crystal	symmetry	case	method	calculated band gap Eg [eV]
TaNbC(112̄0) surface	No. 156	film 9.3 angstroms in thickness	DFT-PBEsol	0.00
MgHg₃ZnTe₅(100) surface	No. 44	film 4.5 angstroms in thickness	DFT-r2SCAN	1.80